Simulation summary

At the DFT-r2SCAN level, Pd substituting for Cu (site 1 of 4) in NiCu4Al2 (R3m) (6.25% Pd) shows a density of electronic states g(E) within roughly 0.4 eV on either side of the Fermi level of 0.407 states/eV per atom.

According to DFT-HSE06, a lithium substitutional on zinc (site 1 of 2) in Ag1 Ti12 Zn3 (P4/mmm, tetragonal) (1 of 6 replaced) has a density of electronic states g(E) within roughly 0.4 eV on either side of the Fermi level of 0.906 states/eV per atom.